Simulation summary

Q: What does r2SCAN+D4 give for trigonal TiTeSe (P3m1)?
A: The average volume per atom is 25.1 Å³ per atom.